DFT results

With ωB97M-V/SMD//B3LYP-D4 with no outer waters, we obtain for the aqueous species SnCl<sub>3</sub>(OH)²⁻ (singlet, see-saw structure) a smallest WBI between Sn and a bonded Cl atom of 0.30, a highest Wiberg bond index (WBI) between Sn and Cl of 0.57 and a bond order between tin and coordinated OH⁻ from Wiberg analysis of 0.59.